Calculated properties

Calculations on a substitutional Pb impurity at the Bi site (Pb_{Bi}) (site 3 of 4) in a sheet of Bi4 Ge1 Se8 Sn1 (25% Pb) with r2SCAN yield a calculated widest DOS gap near the Fermi level EF of 0.631 eV and a calculated HOMO-LUMO gap of 0.000 eV.